Calculations on the (010) facet of PtIrGe2 (space group P21/m) (3.7 Å film) with PET-MAD-S 1.6 (machine-learned potential) yield an E_surf of 1.00 J m-2.
Calculations on the (0001) facet of manganese metal (Mn) (space group R-3m) (9.9 Å film) with PET-OMat-S (machine-learned potential) yield an E_surf of 2.56 J m-2.